First-principles data

harmonic transition-state theory on optB88-vdW//rev-vdW-DF2 run on the reaction NO* → N* + O* on Pt(111) (remark: the same calculation in rev-vdW-DF2 missed its lab check on barriers) finished: decadic logarithm of the forward rate coefficient in s⁻¹ at 200 °C = -9.1, decadic logarithm of the forward rate coefficient in s⁻¹ at 300 °C = -5.3, decadic logarithm of the forward rate coefficient in s⁻¹ at 400 °C = -2.6, log10 of the site-normalized backward rate constant in s⁻¹ at unit coverages, 300 °C = -5.4
harmonic transition-state theory on rev-vdW-DF2 run on the reaction Ir(acac)3* → Ir(CH3C(O)CC(CH3)O)(acac)2* + H* on Ir(211) precovered with 2.2 Si per nm², 1.82 nm² cell, acac: acetylacetonate (remark: this method missed its lab check on clean surfaces' barriers; the barrier may be far too high, as the path may not begin at the reactant's lowest pose; may be too fast, as any rise to the separated fragments isn't counted) finished: decadic logarithm of the forward rate coefficient in s⁻¹ at 200 °C = 4.9, decadic logarithm of the forward rate coefficient in s⁻¹ at 300 °C = 6.3, decadic logarithm of the forward rate coefficient in s⁻¹ at 400 °C = 7.4, reactive sticking coefficient at 300 °C (log10) = 0.0
harmonic transition-state theory on optB88-vdW//rev-vdW-DF2 run on reaction Co(acac)* + H* → Co* + Hacac* on Co/Si-terminated CoSi2(110), Hacac: acetylacetone (enol), acac: acetylacetonate (remark: the same calculation in rev-vdW-DF2 missed its lab check on barriers; the saddle is only one stage's, and another may be higher; DFT didn't follow the whole path) finished: 200 °C forward rate constant per site at unit coverages, log10(k/s⁻¹) = -2.5, 300 °C forward rate constant per site at unit coverages, log10(k/s⁻¹) = 0.3, 400 °C forward rate constant per site at unit coverages, log10(k/s⁻¹) = 2.2, log10 of the site-normalized backward rate constant in s⁻¹ at unit coverages, 300 °C = -0.8
harmonic transition-state theory on optB88-vdW//rev-vdW-DF2 run on SiBr2Cl* dissociation to SiBrCl* and Br* on C54-phase TiSi2(131) with mixed Si/Ti termination (indexed with a < b < c) (remark: the same calculation in rev-vdW-DF2 missed its lab check on barriers; the saddle is mainly another motion than the bond's breaking; further bonds break past the saddle) finished: decadic logarithm of the forward rate coefficient in s⁻¹ at 200 °C = 7.1, decadic logarithm of the forward rate coefficient in s⁻¹ at 300 °C = 8.0, decadic logarithm of the forward rate coefficient in s⁻¹ at 400 °C = 8.6, log10 of the site-normalized backward rate constant in s⁻¹ at unit coverages, 300 °C = -1.9
harmonic transition-state theory on RPBE//rev-vdW-DF2 run on surface reaction AlI3* → AlI2* + I* on aluminum-terminated Al3Ta(110) precovered with 8.6 CH3O/nm², surface cell area 1.4 nm² (remark: an adsorbed state may be short-lived; the layer has a lower arrangement that the search missed; the surface itself rearranges; only an estimate, as no saddle converged; may be too fast, as any rise to the separated fragments isn't counted; the reactant is unbound in this method, so this means little) finished: decadic logarithm of the forward rate coefficient in s⁻¹ at 200 °C = -4.7, decadic logarithm of the forward rate coefficient in s⁻¹ at 300 °C = -1.6, decadic logarithm of the forward rate coefficient in s⁻¹ at 400 °C = 0.5
harmonic transition-state theory on r2SCAN+rVV10//rev-vdW-DF2 run on reaction HfCpNCl2* → HfCpNCl* + Cl* on Hf/N-terminated HfN(100) (remark: the same calculation in rev-vdW-DF2 missed its lab check on barriers) finished: decadic logarithm of the forward rate coefficient in s⁻¹ at 200 °C = 11.4, decadic logarithm of the forward rate coefficient in s⁻¹ at 300 °C = 11.6, decadic logarithm of the forward rate coefficient in s⁻¹ at 400 °C = 11.7, log10 of the site-normalized backward rate constant in s⁻¹ at unit coverages, 300 °C = 8.5
harmonic transition-state theory on r2SCAN+rVV10//rev-vdW-DF2 run on CH3CH(CH3)OH* → CH3C(CH3)OH* + H* on Ru(0001) precovered with 1.3 dmpd nm⁻², 1.59 nm² cell, dmpd: 2,4-dimethylpentadienyl (remark: the same calculation in rev-vdW-DF2 missed its lab check on clean surfaces' barriers; may be too fast, as any rise to the separated fragments isn't counted) finished: decadic logarithm of the forward rate coefficient in s⁻¹ at 200 °C = 5.4, decadic logarithm of the forward rate coefficient in s⁻¹ at 300 °C = 6.6, decadic logarithm of the forward rate coefficient in s⁻¹ at 400 °C = 7.4
harmonic transition-state theory on rev-vdW-DF2 run on dissociation of adsorbed SiH2I2 into adsorbed SiH2I and I on the Cl-covered, Si-terminated Mo3Si(110) surface (8.9 Cl nm⁻²), surface cell area 1.35 nm² (remark: this method missed its lab check on clean surfaces' barriers; it may split as it lands; the layer rearranges into a higher form than its reference, and a lower one may exist) finished: decadic logarithm of the forward rate coefficient in s⁻¹ at 200 °C = -19.1, decadic logarithm of the forward rate coefficient in s⁻¹ at 300 °C = -13.7, decadic logarithm of the forward rate coefficient in s⁻¹ at 400 °C = -9.9
harmonic transition-state theory on RPBE//rev-vdW-DF2 run on reaction Ru(Me-amd)(CO)* → Ru(CO)* + Me-amd* on Al/Ru-terminated RuAl(110), Me-amd: N,N'-dimethylacetamidinate finished: decadic logarithm of the forward rate coefficient in s⁻¹ at 200 °C = 6.3, decadic logarithm of the forward rate coefficient in s⁻¹ at 300 °C = 7.4, decadic logarithm of the forward rate coefficient in s⁻¹ at 400 °C = 8.3, log10 of the site-normalized backward rate constant in s⁻¹ at unit coverages, 300 °C = 8.9
harmonic transition-state theory on r2SCAN+rVV10//rev-vdW-DF2 run on *CH3CH(CH3)OH → *CH3C(CH3)OH + *H on Rh(111) predosed with chlorine to 6.0 atoms nm⁻², surface cell area 1.01 nm² (remark: the same calculation in rev-vdW-DF2 missed its lab check on clean surfaces' barriers; the barrier may be too high, as the path starts above the reactants' lowest state; the barrier may be too low, as DFT didn't follow the whole path; the slab's lower magnetic state isn't used; may be too fast, as any rise to the separated fragments isn't counted) finished: decadic logarithm of the forward rate coefficient in s⁻¹ at 200 °C = 1.9, decadic logarithm of the forward rate coefficient in s⁻¹ at 300 °C = 3.7, decadic logarithm of the forward rate coefficient in s⁻¹ at 400 °C = 5.1
harmonic transition-state theory on r2SCAN+rVV10//rev-vdW-DF2 run on the reaction CH3CHCH2N(CH3)CH3* → CH3N(CH3)CH2CHCH2* + H* on Ni/Si-terminated NiSi(010) (axes b < a < c) (remark: the same calculation in rev-vdW-DF2 missed its lab check on barriers) finished: decadic logarithm of the forward rate coefficient in s⁻¹ at 200 °C = -2.8, decadic logarithm of the forward rate coefficient in s⁻¹ at 300 °C = -0.1, decadic logarithm of the forward rate coefficient in s⁻¹ at 400 °C = 1.8, log10 of the site-normalized backward rate constant in s⁻¹ at unit coverages, 300 °C = -5.1
harmonic transition-state theory on optB88-vdW//rev-vdW-DF2 run on reaction Al(hfac)I2* → AlI2* + hfac* on Al/Cu-terminated η2-CuAl(001) (axes b < c < a), hfac: hexafluoroacetylacetonate (remark: the same calculation in rev-vdW-DF2 missed its lab check on barriers; DFT didn't follow the whole path) finished: decadic logarithm of the forward rate coefficient in s⁻¹ at 200 °C = 7.4, decadic logarithm of the forward rate coefficient in s⁻¹ at 300 °C = 8.5, decadic logarithm of the forward rate coefficient in s⁻¹ at 400 °C = 9.2, log10 of the site-normalized backward rate constant in s⁻¹ at unit coverages, 300 °C = 8.9, reactive sticking coefficient at 300 °C (log10) = 0.0
harmonic transition-state theory on optB88-vdW//rev-vdW-DF2 run on Mo–Cl bond scission in surface-bound Mo((CH3)3CN)2Cl2, yielding Mo((CH3)3CN)2Cl* and Cl*, on a (110) molybdenum surface with 14.3 coadsorbed Al atoms per nm², surface cell area 1.75 nm² (remark: the same calculation in rev-vdW-DF2 missed its lab check on clean surfaces' barriers; an adsorbed state may be short-lived; it may split as it lands; may be too fast, as any rise to the separated fragments isn't counted) finished: decadic logarithm of the forward rate coefficient in s⁻¹ at 200 °C = 11.9, decadic logarithm of the forward rate coefficient in s⁻¹ at 300 °C = 12.1, decadic logarithm of the forward rate coefficient in s⁻¹ at 400 °C = 12.3
harmonic transition-state theory on rev-vdW-DF2 run on bond scission step BH2N(C(CH3)(NCH(CH3)2))(CH(CH3)2)(a) → BHN(C(CH3)(NCH(CH3)2))(CH(CH3)2)(a) + H(a) on the Co(0001) facet (remark: this method missed its lab check on barriers; a lower, chelated state may have been missed) finished: decadic logarithm of the forward rate coefficient in s⁻¹ at 200 °C = 9.1, decadic logarithm of the forward rate coefficient in s⁻¹ at 300 °C = 9.7, decadic logarithm of the forward rate coefficient in s⁻¹ at 400 °C = 10.1
harmonic transition-state theory on r2SCAN+rVV10//rev-vdW-DF2 run on reaction NiCp(NO)* → Ni(Cp)* + NO* on Ni-terminated δ-Ni2Si(100) (axes b < a < c) (remark: the same calculation in rev-vdW-DF2 missed its lab check on barriers; an adsorbate's ring lies on the surface, and has nearly left its metal) finished: decadic logarithm of the forward rate coefficient in s⁻¹ at 200 °C = 7.0, decadic logarithm of the forward rate coefficient in s⁻¹ at 300 °C = 8.2, decadic logarithm of the forward rate coefficient in s⁻¹ at 400 °C = 9.1
harmonic transition-state theory on optB88-vdW//rev-vdW-DF2 run on cleavage of AlClI2* into AlI2* + Cl* on a D0₂₃ ZrAl3(110) slab terminated by Al (remark: the same calculation in rev-vdW-DF2 missed its lab check on barriers) finished: decadic logarithm of the forward rate coefficient in s⁻¹ at 200 °C = 11.7, decadic logarithm of the forward rate coefficient in s⁻¹ at 300 °C = 11.9, decadic logarithm of the forward rate coefficient in s⁻¹ at 400 °C = 12.0, log10 of the site-normalized backward rate constant in s⁻¹ at unit coverages, 300 °C = 11.0, reactive sticking coefficient at 300 °C (log10) = 0.0
harmonic transition-state theory on optB88-vdW//rev-vdW-DF2 run on surface reaction SiH3N(CH3)2* → SiH2N(CH3)2* + H* on silicon-terminated NbSi2(10-12) precovered with 3.9 CH3O/nm², surface cell area 1.53 nm² (remark: the same calculation in rev-vdW-DF2 missed its lab check on clean surfaces' barriers; an adsorbed state may be short-lived; the layer rearranges into a higher form than its reference, and a lower one may exist; may be too fast, as any rise to the separated fragments isn't counted) finished: decadic logarithm of the forward rate coefficient in s⁻¹ at 200 °C = 11.0, decadic logarithm of the forward rate coefficient in s⁻¹ at 300 °C = 11.4, decadic logarithm of the forward rate coefficient in s⁻¹ at 400 °C = 11.7
harmonic transition-state theory on optB88-vdW//rev-vdW-DF2 run on elementary step Al(C2H5)2(ads) + CuI(ads) → Al(C2H5)2I(ads) + Cu(ads) on θ-CuAl2(101) (Al/Cu termination) (remark: the same calculation in rev-vdW-DF2 missed its lab check on barriers) finished: 200 °C forward rate constant per site at unit coverages, log10(k/s⁻¹) = 11.0, 300 °C forward rate constant per site at unit coverages, log10(k/s⁻¹) = 11.1, 400 °C forward rate constant per site at unit coverages, log10(k/s⁻¹) = 11.2
harmonic transition-state theory on RPBE//rev-vdW-DF2 run on hydrogen transfer from CH3OH* to the Sc/Si-terminated ScSi(010) surface (c < a < b axis convention) to give CH2OH* and H* finished: decadic logarithm of the forward rate coefficient in s⁻¹ at 200 °C = -0.9, decadic logarithm of the forward rate coefficient in s⁻¹ at 300 °C = 1.3, decadic logarithm of the forward rate coefficient in s⁻¹ at 400 °C = 2.8, log10 of the site-normalized backward rate constant in s⁻¹ at unit coverages, 300 °C = 1.2, reactive sticking coefficient at 300 °C (log10) = -10.8
harmonic transition-state theory on RPBE//rev-vdW-DF2 run on dissociation of adsorbed SiI3N(CH3)2 into SiI2N(CH3)2* and I* on Si-terminated Mo5Si3(110) (remark: no saddle was found on the path; the reactant is unbound in this method, so this means little) finished: decadic logarithm of the forward rate coefficient in s⁻¹ at 200 °C = 12.9, decadic logarithm of the forward rate coefficient in s⁻¹ at 300 °C = 13.1, decadic logarithm of the forward rate coefficient in s⁻¹ at 400 °C = 13.1
harmonic transition-state theory on r2SCAN+rVV10//rev-vdW-DF2 run on the reaction WO2Cl2* → WO2Cl* + Cl* on Si-terminated tetragonal WSi2(112) precovered with 7.2 H per nm², 1.24 nm² cell (remark: the same calculation in rev-vdW-DF2 missed its lab check on clean surfaces' barriers; the layer rearranges into a higher form than its reference, and a lower one may exist; the saddle has no imaginary mode on a rigid slab; may be too fast, as any rise to the separated fragments isn't counted) finished: decadic logarithm of the forward rate coefficient in s⁻¹ at 200 °C = 4.3, decadic logarithm of the forward rate coefficient in s⁻¹ at 300 °C = 5.9, decadic logarithm of the forward rate coefficient in s⁻¹ at 400 °C = 6.9
harmonic transition-state theory on RPBE//rev-vdW-DF2 run on the reaction Al(CH3CH(CH2)CH3)(Cp)* → Al(Cp)* + CH3CH(CH2)CH3* on Al/Ir-terminated IrAl(110) (remark: an adsorbate's ring lies on the surface, and has nearly left its metal; the barrier may be far too high, as the top wasn't joined to the reactant; no saddle, as the path falls straight to the products) finished: decadic logarithm of the forward rate coefficient in s⁻¹ at 200 °C = 2.1, decadic logarithm of the forward rate coefficient in s⁻¹ at 300 °C = 4.2, decadic logarithm of the forward rate coefficient in s⁻¹ at 400 °C = 5.6
harmonic transition-state theory on rev-vdW-DF2 run on H elimination from adsorbed CH2CHCH2 to adsorbed CH2CHCH on Si-terminated RhSi(011) (MnP-type, lattice axes b < a < c) carrying 6.3 Cl/nm², surface cell area 1.58 nm² (remark: this method missed its lab check on clean surfaces' barriers; the barrier may be too low, as DFT didn't follow the whole path) finished: decadic logarithm of the forward rate coefficient in s⁻¹ at 200 °C = 4.4, decadic logarithm of the forward rate coefficient in s⁻¹ at 300 °C = 6.0, decadic logarithm of the forward rate coefficient in s⁻¹ at 400 °C = 7.1, log10 of the site-normalized backward rate constant in s⁻¹ at unit coverages, 300 °C = 3.4
harmonic transition-state theory on optB88-vdW//rev-vdW-DF2 run on reaction TiCpCl3* → TiCpCl2* + Cl* on Al-terminated Al3Ti(110) precovered with 17.1 Al per nm², surface cell area 1.4 nm² (remark: the same calculation in rev-vdW-DF2 missed its lab check on clean surfaces' barriers; the path may rise further; only an estimate, as no saddle converged; may be too fast, as any rise to the separated fragments isn't counted) finished: decadic logarithm of the forward rate coefficient in s⁻¹ at 200 °C = 10.2, decadic logarithm of the forward rate coefficient in s⁻¹ at 300 °C = 10.6, decadic logarithm of the forward rate coefficient in s⁻¹ at 400 °C = 10.9, reactive sticking coefficient at 300 °C (log10) = 0.0